Computed values

Calculations on In<sub>2</sub>GeI<sub>8</sub> (C2/m, monoclinic) with the RPA on a reaction (on r2SCAN's orbitals) yield a RPA reaction energy for release of solid iodine of 0.31 eV per I atom.